Simulation summary

Ta3Ru4Cu in Pmmm, orthorhombic by DFT (r2SCAN) → calculated density 13.98 g/cm^3, formation energy with respect to competing phases 7 meV/atom, cohesive energy per atom 6.97 eV atom⁻¹, DOS at the Fermi level 0.27 per eV per atom